Simulation summary

r2SCAN+rVV10 gives wurtzite-structure GaN containing 4.17 at.% magnesium and 4.17 at.% titanium relative to total cations (no applied stress, one SQS realization with cell contents Ga44Mg2Ti2N48) an effective coordination number of Ga of 4.0, a mean bond length of Ga of 1.945 Å, an effective coordination number of Mg of 4.0, a mean bond length of Mg of 2.040 Å, an effective coordination number of Ti of 4.0 and a mean bond length of Ti of 1.925 Å.
r2SCAN+rVV10 predicts that P21/c Hf0.5Zr0.5O2 with 9.38% of the cations replaced by Ga and 9.38% by V (no applied stress, one SQS realization with cell contents Hf13Zr13Ga3V3O64) has an effective coordination number of Ga of 4.9, a mean bond length of Ga of 1.949 Å, an effective coordination number of Hf of 6.3, a mean bond length of Hf of 2.109 Å, an effective coordination number of Zr of 6.4 and a mean bond length of Zr of 2.122 Å.